First-principles data

At the CCSD(T)//ωB97X-D3(BJ) level, the gas-phase dissociative electron attachment e⁻ + BMe2(NHtBu) → BMe2⁻ + NHtBu (remark: not checked against measurements) shows a thermochemical threshold energy at 0 K of 5.38 eV.

According to PBE0-D3(BJ)//ωB97X-D3(BJ), the gas-phase dissociative ionization e⁻ + Ga(OH)(Me-amd)2 → Ga(OH)(Me-amd)⁺ + Me-amd + 2 e⁻ (Me-amd: N,N'-dimethylacetamidinato) (remark: not checked against measurements) has a thermochemical threshold energy at 0 K of 9.32 eV.

At the r2SCAN-D4//ωB97X-D3(BJ) level, the gas-phase dissociative ionization e⁻ + BMe2(acac) → BMe(acac) + CH3⁺ + 2 e⁻ (acac: acetylacetonato) (remark: not checked against measurements) shows a thermochemical threshold energy at 0 K of 12.18 eV.

At the r2SCAN-D4//ωB97X-D3(BJ) level, the gas-phase ion-pair formation e⁻ + MoO2H(iPr-amd) → MoO2H⁻ + iPr-amd⁺ (rearranged) + e⁻ (iPr-amd: N,N'-diisopropylacetamidinato) (remark: not checked against measurements) shows a thermochemical threshold energy at 0 K of 8.06 eV.

According to B2GP-PLYP-D3(BJ)//ωB97X-D3(BJ), the gas-phase ion-pair formation e⁻ + LaCl3(py) → LaCl2(py)⁺ (rearranged) + Cl⁻ + e⁻ (py: pyridine) (remark: not checked against measurements) has a thermochemical threshold energy at 0 K of 6.94 eV.

At the PBE0-D3(BJ)//ωB97X-D3(BJ) level, the gas-phase dissociative ionization e⁻ + BCl(NMe2)2 → BCl(NMe2) + NMe2⁺ (rearranged) + 2 e⁻ (remark: not checked against measurements) shows a thermochemical threshold energy at 0 K of 10.45 eV.

According to r2SCAN-D4//ωB97X-D3(BJ), the gas-phase dissociative ionization e⁻ + W(CO)4(PMe3) → W(CO)4⁺ + PMe3 + 2 e⁻ (remark: not checked against measurements) has a thermochemical threshold energy at 0 K of 10.60 eV.

At the B2GP-PLYP-D3(BJ)//ωB97X-D3(BJ) level, the gas-phase ion-pair formation e⁻ + ScEt3 → ScEt2⁺ (rearranged) + C2H5⁻ + e⁻ (remark: not checked against measurements) shows a thermochemical threshold energy at 0 K of 8.52 eV.